Crystal  Case  Theory  Remark  Reorganisation energy λ for q = 0, starting at the q = -1 equilibrium geometry [eV]  Huang–Rhys factor S for relaxation in charge state 0 from the geometry of charge state -1  Effective phonon energy at charge 0, 0/-1 configuration coordinate [meV]  Reorganisation energy λ for q = -1, starting at the q = 0 equilibrium geometry [eV]  Huang–Rhys factor S for relaxation in charge state -1 from the geometry of charge state 0  Effective phonon energy at charge -1, 0/-1 configuration coordinate [meV]
monoclinic HfO2  V_O defect, O site type: 4 × Hf at mean 2.20 Å, spin polarization 0 μB at q = 0 and 1 μB at q = -1  HISS  such values missed their lab check  0.86  23  29  0.77  20  29